Sc₅CSe₄ (I4/mmm, No. 139) was studied in r2SCAN, where its permittivity at 633 nm (ε1) equals 4.7 and its permittivity at 633 nm (ε2) equals 4.7.
Within r2SCAN, Hf₂WZn (P4/mmm, No. 123) is found to have a permittivity at 633 nm (ε1) of 6.2 and a permittivity at 633 nm (ε2) of 15.
Hg₄InBr (P1̄, No. 2) was studied in r2SCAN, where its permittivity at 633 nm (ε1) equals 6.4 and its permittivity at 633 nm (ε2) equals 23.
Sr2AgAu3Sb4 (P-4m2) was studied in r²SCAN+rVV10, where its permittivity at 633 nm (ε1) equals 8.5 and its permittivity at 633 nm (ε2) equals 16.
Within r2SCAN, ZrZnIn₂ (P4/mmm, No. 123) is found to have a permittivity at 633 nm (ε1) of 14 and a permittivity at 633 nm (ε2) of 30.
Within r2SCAN, Ca₂Ir₃Al₉ (Cmcm, No. 63) is found to have a permittivity at 633 nm (ε1) of 3.8 and a permittivity at 633 nm (ε2) of 7.0.
ordered ScTe₀.₅S₀.₅ (R3m, No. 160) was studied in r2SCAN, where its permittivity at 633 nm (ε1) equals 0.86 and its permittivity at 633 nm (ε2) equals 12.
Y₃RhPt₂In₂Ge (Amm2, No. 38) was studied in r2SCAN, where its permittivity at 633 nm (ε1) equals 5.1 and its permittivity at 633 nm (ε2) equals 17.